Formula	Symmetry	System	Functional	Remark	Result
a-InZnO (In:Zn = 1:3)	-	O atom (bonded to 3 In and 1 Zn; 2.74 Å from the defect) at an O vacancy (charge +2; the missing O was bonded to 1 In and 3 Zn; nearest metals Zn at 2.3 Å, In at 2.3 Å, Zn at 2.6 Å, Zn at 2.7 Å and Zn at 2.7 Å)	r²SCAN	not checked against measurements; a learned potential made the glass; without the cell's charged background, about 0.2 eV higher per unit of positive charge; with the core hole its sign may differ	initial-state O 1s binding-energy shift (relative to its element's mean in the defect-free film) 0.09 eV; initial-state O 1s binding-energy shift (relative to the same atom without the defect) 0.40 eV
wurtzite GaN	P63mc	O on N's site next to interstitial F, charge 0, Cs symmetry, local vibrational mode: the highest of 5, mostly of atoms other than the defect's O and F	HSE06 at r²SCAN's lattice	may lie within the host's longitudinal optical band	harmonic wavenumber (72-site cell, one k-point) 772 cm-1
RuH(PF3)4* dissociation into RuH(PF3)3* and PF3* on the Al/Ru-terminated RuAl(110) surface	-	-	r²SCAN+rVV10//rev-vdW-DF2	this method puts whole depositions too far uphill; the slab's lower magnetic state isn't used	reaction energy (each species adsorbed separately) -0.80 eV
SiH2(NHtBu)2 adsorbed on hydroxylated β-Ga2O3(010), with 5.8 terminal OH and 5.8 bridging OH per nm²	-	molecular adsorption, coverage 0.49 nm⁻²	HSE06-D3//r²SCAN+rVV10	not checked against measurements	adsorption energy (negative if bound) -1.17 eV